DFT results

4H-SiC [P63mc], Re on C's site, on the 2a site with 4 Si neighbours at a mean 1.89 Å by HSE06 → closest rhenium–carbon distance, charge state +3 2.22 angstrom, rhenium displacement from the lattice site in the +3 charge state 0.98 angstrom, closest rhenium–silicon distance, charge state +2 2.23 angstrom, rhenium displacement from the lattice site in the +2 charge state 0.97 angstrom, closest rhenium–silicon distance, charge state +1 2.21 angstrom, rhenium displacement from the lattice site in the +1 charge state 0.98 angstrom